formula	space group	case	theory	result
Al₄ZnFe₃	P4/mmm, no. 123	-	PBEsol+DMFT	max. long-lived d moment (PM state) 1.132 Bohr magnetons; largest instantaneous d-shell magnetic moment 1.938 Bohr magnetons
Co₅Cr	-	(100) film, ~7 Å thick ({110} of the parent cubic lattice), outermost Co replaced by Rh	PBEsol+DMFT	max. long-lived d moment (PM state) 0.563 Bohr magnetons; largest instantaneous d-shell magnetic moment 2.121 Bohr magnetons; quasiparticle mass enhancement factor m*/mb 1.630